Computed values

According to DFT-r2SCAN, S on Si sites at the coincidence-matched bcc Ta(110)/B20 CoSi(001) interface (substituting for Si 1.2 Å from the interface plane, one solute atom per 1.15 nm², matched at 6:15 surface cells, rotated by 1°, Ta strained by 2.7% and -3.2%) (remark: not checked against measurements; an idealized interface, with no sites tried inside the Ta; r2SCAN probably overstates its magnetism; the host has moments that may be an artifact; the interface was relaxed in a higher electronic state) has a segregation energy from a substitutional site in bulk CoSi (negative if bound) of -1.63 eV.